{"compound": "rock-salt HfC", "space_group": "Fm-3m", "method": "r2SCAN", "formation energy [eV per atom]": -1.10, "expt.": "formation enthalpy -218.8 kJ/mol, or -1.134 eV/atom (cubic, 298 K)"}